First-principles data

ScNbSe$_4$ (space group C2/m, no. 12) by r2SCAN => harmonic mean of the directional hole effective masses 0.764 m_e
Ce$_2$N$_2$S (space group P$\bar{3}$m1, no. 164) by WC (remark: doubtful) => harmonic mean of the directional hole effective masses 1.184 m_e
Cs2AuInH6 (space group Cm) by r2SCAN => harmonic mean of the directional hole effective masses 1.497 m_e, shear modulus (VRH average) 4.33 GPa, VRH Young's modulus 11.26 GPa, Poisson's ratio (Voigt–Reuss–Hill average) 0.300, longitudinal sound speed in the polycrystalline material 1.853 km/s
RaMg$_2$S$_2$O (space group Immm, no. 71) by LDA => harmonic mean of the directional hole effective masses 0.535 m_e